RPBE//rev-vdW-DF2 predicts that the decomposition of Si3H8* to SiH3SiHSiH3* + H* over silicon-terminated Mo3Si(110) with preadsorbed oxygen (17.0 atoms/nm²) (slab cell with a surface area of 1.35 nm²) (remark: the layer has a lower arrangement that the search missed; the saddle has no imaginary mode on a rigid slab; the surface itself rearranges; counts from the reactant's rearranged layer; the top may be too high, as its layer is in a higher form than the reactant's; the search may have missed a lower arrangement of the layer; may include a further rebuilding of the surface) has a transition-state energy relative to the gas-phase reactant of 2.15 eV.
ωB97M-V//ωB97X-D3(BJ) predicts that the gas-phase dissociation Hf(NMe2)3(O2CH)⁻ → Hf(NMe2)3 + O2CH⁻ (remark: not checked against measurements; the ion is at best metastable) has a dissociation energy at 0 K of 2.41 eV.
HSE06 on r2SCAN geometries gives an O atom (bonded to 1 In, 1 Ga and 1 Zn; to 2 In, 1 Ga and 1 Zn without the defect; 3.42 Å from the defect) at interstitial H (charge -1; as H on metal; nearest metals Zn at 1.6 Å, Zn at 1.8 Å, Zn at 3.0 Å, Zn at 3.6 Å and Ga at 3.7 Å) in amorphous 3:1:2 indium-gallium-zinc oxide (remark: such values missed their lab check; a learned potential made the glass; usually not the lowest form at this charge; includes a lasting rearrangement of the glass) a C_Q(¹⁷O) of 3.47 MHz.
r2SCAN+rVV10 predicts that the band of the Mo-Cl stretch of Cl bonded to Mo (one mode per cell) at the reacting site before the step O-H* + (O)2MoCl3* → (O)3MoCl2* + HCl (earlier: MoCl5 binds at O-H and loses Cl as HCl, then the grafted group loses Cl as HCl to another O-H) on amorphous SiO2 with 4.1 OH/nm² (1.5 nm² per periodic cell) (remark: such values missed their lab check in r2SCAN+rVV10; one small patch, and a learned potential made the glass; noisy force constants; less sure, as it couples to atoms that were held) has a harmonic frequency of 427 cm⁻¹ and an ω_harm (D in place of H) of 428 cm⁻¹.
r²SCAN gives the V_Si–I complex in orthorhombic IrSi [Pnma, orthorhombic] (6 Ir and 4 Si around I, counting Si vacancy formation relative to pure Si, I supplied by HI with loss of H2) (remark: not checked against measurements) a solution energy without ZPE correction of 4.19 eV and a dissolution energy including zero-point vibrational energy of 4.21 eV.
HSE06 predicts that Si on Al's site next to Ti on Al's site in wurtzite AlN [P63mc] (charge -1, spin 3/2, about C1 symmetry, nucleus: Ti with 4 N at 2.07 to 2.24 Å, part of the defect and with the most spin) (remark: not checked against measurements) has an e²qQ/h of ⁴⁷Ti of 24.7 MHz and an EFG asymmetry parameter η of 0.70.
r2SCAN on HSE06 geometries predicts that Ni_Hf in zircon-type HfSiO4 (charge 0, spin 1, about C1 symmetry, nucleus: Ni with 6 O at 2.02 to 2.21 Å, part of the defect and with the most spin) (remark: transition-metal guests' couplings missed their lab check; much of the isotropic part may be the PAW potential's error; the orbital term is left out, and may be large) has a Fermi contact term for ⁶¹Ni of 64.4 MHz.
r2SCAN+rVV10 gives polar orthorhombic (Pca21) HfO2 with Al on 12.5% of the cation sites and compensating vacancies on 3.12% of the O sites (in-plane lattice fixed to the polar phase's (111) plane at 0% biaxial strain, most stable orientation of this phase, one Hf28Al4O62 special quasirandom structure) (remark: not checked against measurements) a short lattice constant of the pseudocubic cell of 4.965 Å, a pseudocubic lattice parameter bpc, with apc ≤ bpc ≤ cpc of 5.020 Å and a maximum pseudocubic lattice parameter of 5.246 Å.
G0W0@ωB97X-D3(BJ)//ωB97X-D3(BJ) predicts that gaseous SnMe3(OMe) (name: methoxotrimethyltin) has a negative of the energy of occupied level 1 relative to vacuum, counted from the highest, degenerate levels grouped of 9.5 eV.
r2SCAN+rVV10 on r2SCAN geometries gives the recoil ejection of TiH from the surface of initially clean TiN(100) with 1.4 H atoms added per nm² (recoil group: whole TiH, direction: outward normal, Ti-N bonds to surface: 5, depth of group's Ti below highest atom: 1.75 Å, cell: 0.71 nm², temperature: 0 K) (remark: not checked against measurements) a single-point removal energy of neutral TiH with no geometry optimization of 8.85 eV.
BEEF-vdW on rev-vdW-DF2 geometries predicts that an ordered monolayer of the thiol C6H6S (R-SH → RS* + H*, R = phenyl, H* on a surface anion) on bare rutile TiO2(110) (remark: this kind of calculation missed its lab check; sensitive to the slab's thickness; at one density or more, not every molecule is bonded to the surface; at one density or more, protons moved, so the layer isn't quite the equation's product) has an optimal packing density among 2.61, 3.49 and 5.23 (lowest energy per molecule) of 2.61 molecules/nm².
PBEsol predicts that the band of the O-H stretch of hydrogen-bonded OH bonded to two Al and Ti (the higher in wavenumber of 2 such; one mode per cell) at the reacting site after the step O-SiMe3* + TiCl4 → O-TiCl3* + SiMe3Cl (earlier: SiMe3(NMe2) binds at O-H and loses NMe2 as HNMe2) on α-Al2O3(0001) (hydroxylated, bridging OH: 15.3 nm⁻²) (1.4 nm² per periodic cell) (remark: not checked against measurements; the product may have lower forms) has an out-of-plane IR intensity per cell of 4.0 km/mol.
r²SCAN predicts that S substituting for Si at the coincidence interface of tetragonal MoSi2(110) with Ru(0001) (substituting on the most open Si site, one solute atom per 1.24 nm², matched at 7:19 surface cells, rotated by 4.2°, Ru strained by 1.6% and 1.3%) (remark: not checked against measurements; an idealized interface, with no sites tried inside the Ru) has a segregation energy E_seg (zero: solute substituting in bulk MoSi2, negative: bound) of -0.56 eV.
HSE06-D3(BJ)//r2SCAN+rVV10 predicts that the reaction CBr4(g) → CBr3* + Br* (dissociative adsorption; CBr3 goes to the P atom and Br to the In atom) at two bonded surface atoms (bare In and bare P) on clean InP(110) surface (in-plane supercell area 1.47 nm²) (remark: not checked against measurements) has an adsorption energy of the reactant before it reacts (negative values mean binding) of -0.86 eV and a reaction energy from separated reactants to product of -2.94 eV.
rev-vdW-DF2 predicts that H2O adsorbed on the (111) surface of rhodium precovered with 1.3 hfac per nm² (1.57 nm² cell, hfac: hexafluoroacetylacetonate) has a minimum adsorbate–surface O–Rh distance of 2.17 Å and a r_max(O–H), adsorbate-internal bonds of 0.99 Å.
r2SCAN with half a core hole gives an O atom (neighbours Ga at 1.93 Å (which has 5 O), Ga at 1.96 Å (4 O), In at 2.10 Å (6 O), In at 2.28 Å (6 O); 3.58 Å from the defect) at an O vacancy (charge +2; the missing O was bonded to 3 Ga; nearest metals Ga at 1.6 Å, Ga at 2.4 Å, Ga at 3.1 Å, In at 3.3 Å and Ga at 3.6 Å) in amorphous ternary oxide containing indium and gallium in a mole ratio of 1 to 5 (remark: such values missed their lab check; a learned potential made the glass; includes a lasting rearrangement of the glass) an O K-edge NEXAFS onset shift referenced to the same atom without the defect of 0.02 eV and an O K-edge XANES centroid shift (same atom, with defect minus without) of -0.24 eV.
LAK on r2SCAN geometries predicts that a Ga atom (neighbours O at 1.80, 1.89 and 1.90 Å; nearest metal Zn at 2.66 Å; 1.83 Å from the defect) with the most spin in its sphere at an O vacancy with one H 3.4 Å away (charge 0; as H on metal; the missing O was bonded to 1 Ga and 3 Zn; the metals nearest to the vacant site are Zn at 1.7 Å, Ga at 1.8 Å, Zn at 2.0 Å, In at 3.2 Å and Ga at 3.5 Å) in amorphous In-Ga-Zn oxide (In:Ga:Zn = 3:2:1) (remark: not checked against measurements; a learned potential made the glass; the isotropic part lacks core polarization; this form is never the stable one in HSE06) has a ⁶⁹Ga Fermi-contact hyperfine constant of 1687 MHz, a ⁶⁹Ga principal HFCC (smallest in magnitude) of 1607 MHz, a ⁶⁹Ga hyperfine tensor eigenvalue of second-largest magnitude of 1611 MHz and a principal value of A(⁶⁹Ga) with the largest magnitude of 1843 MHz.
ωB97M-V/SMD//B3LYP-D4 gives the hydrolytic cleavage of Si(CH3)2(OH)-OSi(OH)3 (model cluster for low-k SiOCH) at its Si–O bond with the aid of NH3 in aqueous medium (associative pathway, 3 additional explicit waters, etchant concentration 1 mol/L) (remark: this method missed its lab check) an Eel(reactant complex) − Eel(separated reactants) of -68.0 kJ mol⁻¹, an electronic energy of TS1 (Si–O bond formation and H transfer) relative to the separated reactants of -5.2 kJ mol⁻¹, an electronic energy of the adduct intermediate relative to the separated reactants of -14.2 kJ mol⁻¹, an electronic energy change from the isolated reactants to transition state 2 (Si-O bond dissociation) of -0.8 kJ mol⁻¹ and an E_elec(PC) rel. to isolated reactants of -48.8 kJ mol⁻¹.
r2SCAN ΔSCF on r2SCAN+rVV10 geometries predicts that a Zr atom (bonded to 4 Cl, and to 2 Ge of the surface) of intact adsorbed ZrCl4 on (100)-oriented Si0.5Ge0.5 with a bare surface (tilted dimers, p(2×2) superstructure) (adsorbed at a surface density of 0.82 × 10¹⁴ per cm²) (remark: not checked against measurements; one random arrangement of the alloy; less sure, as electrons probably drifted into a level that the hole pulls down; less sure for a transition metal in a compound) has a Zr 3d5/2 chemical shift referenced to the zirconium atom bonded to 4 Cl in the free ZrCl4 molecule of -2.73 eV and a final-state contribution to the Zr 3d5/2 core-level shift relative to Zr bonded to 4 Cl in gas-phase ZrCl4 of -2.88 eV.
HSE06 gives H_i defect in amorphous In-Ga-Zn oxide, cation ratio In:Ga:Zn = 1:1:4 (sample-averaged, Fermi level at the conduction band minimum (n-type limit), ½H2 reference) (remark: a learned potential made the glass; the activation energy is too high, to judge by measurements) a sum of the lowest formation energy and the long-range migration barrier, charge +1 of 0.23 eV.
r²SCAN gives cubic SrTiO3 (Pm-3m) with Nb on 6.25% of the Ti sites (1.0×10²¹ cm⁻³) (periodic array of neutral dopants, at the undoped r2SCAN lattice, no spin-orbit coupling) (remark: the same calculation in HSE06 missed its lab check; forms that distort the whole host were lower) a calculated host band gap change from the same number of free electrons alone (jellium countercharge, no dopant atoms) of 0.088 eV, an optical effective mass of the undoped host with the same number of electrons added in a jellium background of 0.740 m_0 and a Drude plasma frequency of the pristine host with the same electron concentration and a uniform compensating background of 1.40 eV.
r2SCAN+rVV10 gives a shorted MIM capacitor with Ru(0001) electrodes and a tetragonal (P42/nmc) HfO2(100) dielectric (8 cation planes thick, clamped to the polar phase's lattice, pseudocubic indices, fourfold axis in the plane along the polar phase's long axis, hcp Ru strained to fit the film, abrupt single-domain model) (remark: not checked against measurements; the electrode is strained by up to 6.4%; the film's middle turned polar) an E − E_polar for the same capacitor stack of 71 meV per formula unit.
r2SCAN+rVV10 + harmonic transition-state theory on rescaled r2SCAN geometries and vibrations predicts that B migration by the interstitial mechanism in V2AlC [P63/mmc] (in the fastest direction, within the (001) plane) (remark: not checked against measurements; most of the impurity would be trapped at vacancies, so a measured diffusivity would be lower) has a log10 diffusivity (m²/s, T = 100 °C) of -17.8, a log10 diffusivity (m²/s, T = 400 °C) of -12.9, a log10 diffusivity (m²/s, T = 800 °C) of -10.6, an activation energy for diffusion from the Arrhenius slope at 400 °C of 0.81 eV and a log₁₀[D₀/(m² s⁻¹)] at 400 °C of -6.8.
optB86b-vdW on r2SCAN geometries gives Ta migration by the interstitial mechanism in ZrB2 [P6/mmm] (remark: not checked against measurements; may not be converged with the cell's size) a highest saddle-point energy along the Ta diffusion path relative to bulk Ta of 14.72 eV.